First-principles data

tetragonal Y₄UIr (P4/mcc)
functional: DFT-PBE
E_form: -0.14 eV atom⁻¹